CaAl2Si2-type As<sub>2</sub>BaCd<sub>2</sub> (T = 300 K) was studied in r2SCAN+rVV10, where its 50% thermal conductivity accumulation frequency equals 40 cm-1 and its 90% thermal conductivity accumulation frequency equals 66 cm-1.
Within r2SCAN+U, NiO<sub>6</sub>Sr<sub>2</sub>Te [P2<sub>1</sub>/c] (T = 600 K) is found to have a 50% thermal conductivity accumulation frequency of 69 cm-1 and a 90% thermal conductivity accumulation frequency of 391 cm-1.
Within r²SCAN, 4H-ZnSe [P63mc] (at 300 K) is found to have a 50% thermal conductivity accumulation frequency of 46 cm-1 and a 90% thermal conductivity accumulation frequency of 101 cm-1.
Within r2SCAN+rVV10, Ba<sub>3</sub>P<sub>4</sub>Si<sub>2</sub> [C2/c] (T = 600 K) is found to have a 50% thermal conductivity accumulation frequency of 38 cm-1 and a 90% thermal conductivity accumulation frequency of 130 cm-1.
Within r²SCAN, Al<sub>4</sub>BaO<sub>7</sub> [Pnma] (T = 600 K) is found to have a 50% thermal conductivity accumulation frequency of 286 cm-1 and a 90% thermal conductivity accumulation frequency of 614 cm-1.
B<sub>2</sub>C<sub>2</sub>Mg [Cmce] (T = 300 K) was studied in r²SCAN, where its 50% thermal conductivity accumulation frequency equals 263 cm-1 and its 90% thermal conductivity accumulation frequency equals 725 cm-1.
CaSe2 [I4/mcm] (at 300 K) was studied in r²SCAN, where its 50% thermal conductivity accumulation frequency equals 62 cm-1 and its 90% thermal conductivity accumulation frequency equals 127 cm-1.
Within r²SCAN, Sr3CuIrO6 [C2/c] (at 300 K) is found to have a 50% thermal conductivity accumulation frequency of 62 cm-1 and a 90% thermal conductivity accumulation frequency of 149 cm-1.